Computed values

Formula, System, Method, Remark, Quadrupole coupling eQVzz/h of ⁹¹Zr [MHz], Net spin on the atom (in its Voronoi cell) [electrons]
baddeleyite (ZrO2), "La_Zr, charge +2, spin 3/2, about C1 symmetry, nucleus: Zr with 7 O at 2.03 to 2.33 Å, 5.72 Å from the atom with the most spin", PBEsol on HSE06 geometries, "a lower, rearranged state exists", 24.2, 0.006